Calculated properties

[PBEsol on HSE06 geometries] baddeleyite-type HfO₂, Co in an interstitial position, charge +3, spin 1, about Ci symmetry, nucleus: Hf with 7 O at 2.01 to 2.30 Å, 4.72 Å from the atom with the most spin, mean of 2 alike (remark: hardly checked against measurements for such a metal; another electronic state than HSE06's; the isotropic part lacks core polarization): isotropic hyperfine coupling constant of ¹⁷⁷Hf = 0.46 MHz, dipolar ¹⁷⁷Hf hyperfine coupling constant T (A∥ = a_iso + 2T) = 0.59 MHz